{"formula": "InGa3Al2N6", "sg": "Cm, monoclinic", "case": "(001) plane strained biaxially by -0.75%", "xc": "PBE", "distance from indium to the furthest atom in its first coordination sphere [Å]": 2.170, "strain along the (001) plane normal [%]": 0.376}
{"formula": "In3GaN3As", "sg": "Amm2, orthorhombic", "xc": "PBEsol", "distance from indium to the furthest atom in its first coordination sphere [Å]": 2.293}
{"formula": "Mg2HgIn2Pb", "sg": "Pm, monoclinic", "case": "(010) plane strained biaxially by -1%", "xc": "PBEsol", "distance from indium to the furthest atom in its first coordination sphere [Å]": 3.705, "strain along the (010) plane normal [%]": 0.906}
{"formula": "Sc2InAlN4", "sg": "C2/m, monoclinic", "case": "+2.4% [100] uniaxial strain", "xc": "PBE", "distance from indium to the furthest atom in its first coordination sphere [Å]": 2.333, "average strain perpendicular to the loading direction [%]": -0.420}
{"formula": "InGaAsSb", "sg": "Pmm2, orthorhombic", "case": "(010) plane strained biaxially by +1.5%", "xc": "r2SCAN", "distance from indium to the furthest atom in its first coordination sphere [Å]": 2.812, "strain along the (010) plane normal [%]": -0.832}
{"formula": "In2NP", "sg": "Pmc21", "case": "-1% uniaxial strain along [100]", "xc": "PBEsol", "distance from indium to the furthest atom in its first coordination sphere [Å]": 2.212, "average strain perpendicular to the loading direction [%]": 0.289}
{"formula": "Sr2Pd2In", "sg": "C2/c", "case": "+3% biaxial strain in the (100) plane", "xc": "r2SCAN", "distance from indium to the furthest atom in its first coordination sphere [Å]": 2.796, "strain along the (100) plane normal [%]": -2.821}
{"formula": "In4As3Sb", "sg": "Cm", "case": "-1.6% uniaxial strain along [100]", "xc": "PBEsol", "distance from indium to the furthest atom in its first coordination sphere [Å]": 2.789, "average strain perpendicular to the loading direction [%]": 0.417}
{"formula": "In7Ga", "sg": "Cmmm", "case": "+0.75% uniaxial strain along [100]", "xc": "PBE", "distance from indium to the furthest atom in its first coordination sphere [Å]": 3.402, "average strain perpendicular to the loading direction [%]": -0.294}
{"formula": "ScInN2", "sg": "C2/m", "case": "+4.5% biaxial strain in the (001) plane", "xc": "r2SCAN", "distance from indium to the furthest atom in its first coordination sphere [Å]": 2.469, "strain along the (001) plane normal [%]": -3.298}
{"formula": "InGaN2", "sg": "Pmc21, orthorhombic", "xc": "PBE", "distance from indium to the furthest atom in its first coordination sphere [Å]": 2.189}
{"formula": "AuIn2Sb2", "sg": "P-1, triclinic", "xc": "PBEsol", "distance from indium to the furthest atom in its first coordination sphere [Å]": 3.718}
{"formula": "Pt10In2CS", "sg": "Pmmm, orthorhombic", "case": "at 3 GPa", "xc": "PBE", "distance from indium to the furthest atom in its first coordination sphere [Å]": 2.957, "volume change [%]": -1.504}
{"formula": "CdIn", "sg": "Pmmn, orthorhombic", "case": "(001) plane strained biaxially by -4.5%", "xc": "PBEsol", "distance from indium to the furthest atom in its first coordination sphere [Å]": 3.710, "strain along the (001) plane normal [%]": 9.447}
{"formula": "Sc2In3AlN6", "sg": "Fmmm, orthorhombic", "xc": "r2SCAN", "distance from indium to the furthest atom in its first coordination sphere [Å]": 2.283}
{"formula": "InGaAs2", "sg": "Cm", "case": "-2% biaxial strain in the (001) plane", "xc": "PBEsol", "distance from indium to the furthest atom in its first coordination sphere [Å]": 2.647, "strain along the (001) plane normal [%]": 1.310}
{"formula": "indium sesquioxide", "sg": "C2/m, monoclinic", "case": "+0.5% [001] uniaxial strain", "xc": "PBEsol", "distance from indium to the furthest atom in its first coordination sphere [Å]": 2.313, "average strain perpendicular to the loading direction [%]": -0.187}
{"formula": "In4Te3S", "sg": "Cmmm, orthorhombic", "xc": "PBE", "distance from indium to the furthest atom in its first coordination sphere [Å]": 3.683}
{"formula": "ScIn2N3", "sg": "Cmc21", "xc": "r2SCAN", "distance from indium to the furthest atom in its first coordination sphere [Å]": 2.179}
{"formula": "AgInCl4", "sg": "C2/m, monoclinic", "case": "(100) plane strained biaxially by +1.5%", "xc": "PBE+D3(BJ)", "distance from indium to the furthest atom in its first coordination sphere [Å]": 2.615, "strain along the (100) plane normal [%]": -1.165}
{"formula": "InB2N3", "sg": "Cmc21, orthorhombic", "case": "(100) plane strained biaxially by +0.75%", "xc": "PBEsol", "distance from indium to the furthest atom in its first coordination sphere [Å]": 2.354, "strain along the (100) plane normal [%]": -0.277}
{"formula": "InTl2GaSe4", "sg": "P2/m, monoclinic", "case": "(001) plane strained biaxially by +0.5%", "xc": "PBEsol", "distance from indium to the furthest atom in its first coordination sphere [Å]": 2.764, "strain along the (001) plane normal [%]": -0.375}
{"formula": "Cu3In5Sn3Sb", "sg": "Amm2, orthorhombic", "case": "+0.8% [010] uniaxial strain", "xc": "PBEsol", "distance from indium to the furthest atom in its first coordination sphere [Å]": 3.520, "average strain perpendicular to the loading direction [%]": -0.324}
{"formula": "In2GeSiO7", "sg": "Cm, monoclinic", "case": "-1% [100] uniaxial strain", "xc": "PBEsol", "distance from indium to the furthest atom in its first coordination sphere [Å]": 2.249, "average strain perpendicular to the loading direction [%]": 0.331}
{"formula": "In8TeSSe6", "sg": "Cm, monoclinic", "case": "(100) plane strained biaxially by +1.6%", "xc": "r2SCAN+D3(BJ)", "distance from indium to the furthest atom in its first coordination sphere [Å]": 2.815}
{"formula": "In2Ga3P4As", "sg": "Imm2", "case": "+1.6% biaxial strain in the (010) plane", "xc": "PBE", "distance from indium to the furthest atom in its first coordination sphere [Å]": 2.582, "strain along the (010) plane normal [%]": -0.836}
{"formula": "Cd3In", "sg": "Immm, orthorhombic", "case": "-1.6% [100] uniaxial strain", "xc": "PBEsol", "distance from indium to the furthest atom in its first coordination sphere [Å]": 3.235, "average strain perpendicular to the loading direction [%]": 0.534}
{"formula": "AlInN2", "sg": "Cm, monoclinic", "case": "(001) plane strained biaxially by +0.75%", "xc": "r2SCAN", "distance from indium to the furthest atom in its first coordination sphere [Å]": 2.188}
{"formula": "InGaTe2", "sg": "I222, orthorhombic", "case": "(001) plane strained biaxially by -1.2%", "xc": "PBEsol", "distance from indium to the furthest atom in its first coordination sphere [Å]": 3.425, "strain along the (001) plane normal [%]": 0.985}
{"formula": "InGaSb2", "sg": "Cm, monoclinic", "case": "(100) plane strained biaxially by -1.2%", "xc": "PBEsol", "distance from indium to the furthest atom in its first coordination sphere [Å]": 2.823, "strain along the (100) plane normal [%]": 0.681}
{"formula": "In5Te3S2", "sg": "I4/mmm, tetragonal", "xc": "PBEsol", "remark": "doubtful: the result may have an error that comes from the set-up or the analysis", "distance from indium to the furthest atom in its first coordination sphere [Å]": 2.992}
{"formula": "In3AlP2As2", "sg": "Cm, monoclinic", "case": "(100) plane strained biaxially by +3%", "xc": "PBEsol", "distance from indium to the furthest atom in its first coordination sphere [Å]": 2.668, "strain along the (100) plane normal [%]": -1.726}